We ran DD-RSH-CAM on an aluminum interstitial in B20 ruthenium monosilicide (remark: this charge state isn't settled) and found that its nearest-neighbor Al-Si distance (charge state +3) is 2.26 Å and its nearest-neighbor Al-Si distance (charge state +2) is 2.26 Å.